DFT results

Calculations on CaZn(CO3)2 (No. 53) with PBE0 yield a volume of 12.2 Å^3/atom.
With HSE06, we obtain for Al2Te2Se (No. 9) a computed minimum direct band gap of 2.18 eV and a computed Eg^SOC of 2.07 eV.
With r2SCAN+rVV10, we obtain for CdGaSbS (No. 160) a mass density of 5.21 g/cm³, an energy relative to the most stable decomposition products of 14 meV atom⁻¹ and a cohesion energy of 3.04 eV atom⁻¹.
Calculations on Ga3AsP2 (Cmc21) with HSE06+D3 yield a computed minimum direct band gap of 2.00 eV, a computed Eg^SOC of 1.94 eV, a mass density of 4.68 g/cm³ and an energy relative to the most stable decomposition products of 15 meV atom⁻¹.
Calculations on Ca3B2N4 (No. 221) (no spin) with r2SCAN yield a computed energy band gap of 2.58 eV.
Calculations on Sr2Pd2Sb (Immm) with r2SCAN yield a mass density of 6.73 g/cm³, an energy relative to the most stable decomposition products of 46 meV atom⁻¹, a cohesion energy of 3.75 eV atom⁻¹ and a total density of states (TDOS) at EF of 0.36 per eV per atom.
Calculations on the (100) surface of Mg2PN3 (Cmc21) with r2SCAN+rVV10 (remark: about 1.2 eV more on a face of like energy) yield an E_vac − E_VBM (semilocal DFT) of 3.82 eV and an E_vac − E_CBM (semilocal DFT) of -0.47 eV.
With r2SCAN, we obtain for the (001) surface of NaSr15Ir8Ta8O48 (No. 82) a specific surface energy of 1.42 J/m2.
With a search for hops corrected in HSE06 (with a learned potential, which alone relaxed some or all structures), we obtain for GaCrSiO5 (P-1) (remark: here with no correction for the supercell's size) a HSE06 migration barrier of interstitial H along the lowest-energy path of 0.71 eV.
With r2SCAN, we obtain for the (11-20) surface of La-Ir-Ga compound La6IrGa2 (No. 189) a specific surface energy of 0.86 J/m2.
With r2SCAN+rVV10, we obtain for the (010) surface of RbYGeO4 (No. 62) an ionization potential of 5.57 eV.
Calculations on Tl13Sb5O2 (No. 2) with r2SCAN yield a volume of 30.7 Å^3/atom.
With HSE06, we obtain for Cs2Rb6K6Si4Te3F24 (No. 119) a computed minimum direct band gap of 3.07 eV and a computed Eg^SOC of 2.83 eV.
Calculations on the (110) surface of Sr20O8(AsO3)5(AsO4)3 (No. 1) with r2SCAN (remark: may be polar) yield a specific surface energy of 0.68 J/m2.
With r2SCAN+rVV10, we obtain for Mg14SnTe16 (magnesium tin telluride) (No. 44) a rigidity modulus of 13 GPa and an E of 34 GPa.
With r2SCAN, we obtain for a neutral Zn-site vacancy (V_Zn) in La2EuZnO5 (lanthanum europium zinc oxide) (No. 140) (Zn-rich) a defect formation enthalpy ΔHf of -1.10 eV.
With r2SCAN, we obtain for Ni3Pd2Au (P-1) (remark: the magnetic order is undecided) a maximum local moment m_max of 0.86 μ_B, a magnetic polarization J of 0.36 T, a magnitude of the spin polarization at the Fermi level of 51 % and an energy gain of the FM state over the most stable alternative spin configuration of 0.0 meV per magnetic atom.
Calculations on Ac4PoTe5 (P21/c) with HSE06 yield a computed energy band gap of 0.91 eV.
Calculations on KSc21Te32 (P2/m) with r2SCAN+rVV10 yield a mass density of 5.17 g/cm³, an energy relative to the most stable decomposition products of 51 meV atom⁻¹ and a cohesion energy of 4.53 eV atom⁻¹.
Calculations on the (100) surface of Ru-Ta-In compound Ru2TaIn (No. 225) with r2SCAN+rVV10 yield a specific surface energy of 3.07 J/m2.
With r2SCAN, we obtain for the (110) surface of Dy2Mn2O7 (Fd-3m) (remark: may be polar) a specific surface energy of 1.58 J/m2.
With r2SCAN+U, we obtain for CaCuMnO4 (calcium copper manganese oxide) (No. 26) a formation energy from the elements of -2.00 eV atom⁻¹.
Calculations on Li11Sr4Ca4CuP4N16 (P1) with an estimate of Ce³⁺'s light (r2SCAN+U ΔSCF and a learned potential's force constants, scaled to measurement) yield an estimated Ce³⁺ 5d→4f emission energy of 1.20 eV.
With r2SCAN, we obtain for the (112) surface of Ni7Si (nickel silicide) (No. 123) a specific surface energy of 2.33 J/m2.
Calculations on the (100) surface of Au3TaTe4 (gold tantalum telluride) (No. 215) with r2SCAN+rVV10 yield an ionization potential of 4.53 eV.
With r2SCAN, we obtain for the (100) surface of Sr6In2NF (No. 139) a vacuum work function of 2.77 eV.
Calculations on WBeSi10C12 (No. 111) with r2SCAN yield a mass density of 4.08 g/cm³, an energy relative to the most stable decomposition products of 142 meV atom⁻¹ and a cohesion energy of 6.38 eV atom⁻¹.
Calculations on Ra2Zr6N9 (radium zirconium nitride) (No. 147) with r2SCAN yield a net spin moment of 0.00 Bohr magnetons per atom.
Calculations on Cu2MoO4 (P4/nbm) with r2SCAN+U yield a mass density of 5.09 g/cm³ and an energy relative to the most stable decomposition products of 114 meV atom⁻¹.
With r2SCAN, we obtain for GdIn31O48 (gadolinium indium oxide) (No. 1) a formation energy from the elements of -1.86 eV atom⁻¹.
With r2SCAN, we obtain for the (001) surface of GaZr4P2Te4 (No. 10) a specific surface energy of 0.14 J/m2.
With r2SCAN+rVV10, we obtain for Li9La2Mg3As7 (lithium lanthanum magnesium arsenide) (No. 174) a mass density of 3.90 g/cm³, an energy relative to the most stable decomposition products of 41 meV atom⁻¹ and a cohesion energy of 3.39 eV atom⁻¹.